Calculated properties

crystal	functional	ΔE_f [eV atom⁻¹]
cubic perovskite thallium manganese chloride	r2SCANh	-1.5